Simulation summary

r2SCAN gives GdB2O4F (P21/c) a bulk modulus K of 169 GPa.

r²SCAN+rVV10 gives La4PtSe3 (R-3m) (elements: metals) a minimum anti-site pair energy of 6.10 eV.

HSE06 gives Ba2MnTeO6 (Fm-3m) a calculated band gap of 2.55 eV.

r²SCAN+rVV10 predicts that ZnIn₂SnP₄(102) surface (I-4) has an ionization potential (semilocal DFT) of 5.36 eV and an electron affinity Eea calculated with a semilocal XC functional of 4.26 eV.